Calculated properties

Crystal & Space group & Method & Result \\
\hline
Ga4Ni2CoY & R-3m, #166 & r²SCAN & Ga 4s orbital occupancy per atom 1.1; Ga 4s-band center vs. EF (occupied states) -7.15 eV; Ga 4p orbital occupancy per atom 2.4; Ga 4p-band center vs. EF (occupied states) -3.81 eV \\
Ga2CuY2 & C2/m, #12 & r²SCAN & Y 4d orbital occupancy per atom 2.0; Y 4d-band center vs. EF (occupied states) -1.97 eV; Cu 3d orbital occupancy per atom 9.7; Cu 3d-band center vs. EF (occupied states) -3.19 eV; Ga 4s orbital occupancy per atom 1.2; Ga 4s-band center vs. EF (occupied states) -6.37 eV \\
Ni6Ca3Si2 & Im-3m, #229 & r²SCAN & Ni 3d orbital occupancy per atom 9.0; Ni 3d-band center vs. EF (occupied states) -1.88 eV; Si 3p orbital occupancy per atom 3.4; Si 3p-band center vs. EF (occupied states) -3.78 eV \\
Pa4H15 & I-43d, #220 & r²SCAN & Pa 6d orbital occupancy per atom 2.5; Pa 6d-band center vs. EF (occupied states) -5.10 eV; Pa 5f orbital occupancy per atom 1.8; Pa 5f-band center vs. EF (occupied states) -1.61 eV; H 1s orbital occupancy per atom 1.0; H 1s-band center vs. EF (occupied states) -4.91 eV \\
Al10Rh2Ca & Cmcm, #63 & r²SCAN & Rh 4d orbital occupancy per atom 8.5; Rh 4d-band center vs. EF (occupied states) -3.68 eV; Al 3p orbital occupancy per atom 2.2; Al 3p-band center vs. EF (occupied states) -4.21 eV \\
Y4AgAl3 & P4/mmm & r²SCAN & Y 4d orbital occupancy per atom 2.2; Y 4d-band center vs. EF (occupied states) -2.05 eV; Ag 4d orbital occupancy per atom 9.7; Ag 4d-band center vs. EF (occupied states) -5.14 eV; Al 3p orbital occupancy per atom 2.2; Al 3p-band center vs. EF (occupied states) -2.19 eV \\
BaRuAs2O8 & P-3, #147 & r²SCAN & As 4p orbital occupancy per atom 1.2; barycentre of the filled part of the As 4p band referenced to the valence band edge Ev -6.14 eV; O 2p orbital occupancy per atom 5.0; barycentre of the filled part of the O 2p band referenced to the valence band edge Ev -3.98 eV \\
C12H12CoN8 & P21/c, #14 & r2SCAN+rVV10 & Co 3d orbital occupancy per atom 7.3; barycentre of the filled part of the Co 3d band referenced to the valence band edge Ev -2.11 eV; C 2p orbital occupancy per atom 2.8; barycentre of the filled part of the C 2p band referenced to the valence band edge Ev -5.61 eV; N 2p orbital occupancy per atom 3.5; barycentre of the filled part of the N 2p band referenced to the valence band edge Ev -5.91 eV \\
Ca2IrPtAl4 & Amm2 & r²SCAN & Ir 5d orbital occupancy per atom 8.4; Ir 5d-band center vs. EF (occupied states) -2.87 eV; Pt 5d orbital occupancy per atom 9.1; Pt 5d-band center vs. EF (occupied states) -4.06 eV; Al 3p orbital occupancy per atom 2.4; Al 3p-band center vs. EF (occupied states) -2.98 eV \\
quaternary Heusler AlNiCoMn & - & r²SCAN & Al 3p orbital occupancy per atom 2.7; Al 3p-band center vs. EF (occupied states) -3.73 eV \\
C9H12CuN4O6 & P-1, #2 & r2SCAN+rVV10 & N 2p orbital occupancy per atom 3.4; barycentre of the filled part of the N 2p band referenced to the valence band edge Ev -5.54 eV; H 1s orbital occupancy per atom 0.6; barycentre of the filled part of the H 1s band referenced to the valence band edge Ev -6.95 eV \\
Pd3SrAs2 & C2/m, #12 & r²SCAN & Pd 4d orbital occupancy per atom 9.3; Pd 4d-band center vs. EF (occupied states) -3.18 eV; As 4s orbital occupancy per atom 1.7; As 4s-band center vs. EF (occupied states) -11.54 eV; As 4p orbital occupancy per atom 3.8; As 4p-band center vs. EF (occupied states) -3.75 eV \\